Task: estimate the r2SCAN meta-GGA result for La₃Ir₂Pt₂Si₄ (Immm, No. 71).
Answer: resistivity times mean free path along worst axis 31.6 ×10⁻¹⁶ Ω m²

Q: What does r2SCAN meta-GGA give for MoCrC (P2₁/c, No. 14)?
A: The resistivity times mean free path along worst axis is 27.3 ×10⁻¹⁶ Ω m².

Task: estimate the r2SCAN meta-GGA result for Ni2PdSe4 (P-1).
Answer: resistivity times mean free path along worst axis 21.8 ×10⁻¹⁶ Ω m²

Q: What does r2SCAN meta-GGA give for BaPt₃Ga₂ (P6/mmm, No. 191)?
A: The resistivity times mean free path along worst axis is 35.7 ×10⁻¹⁶ Ω m².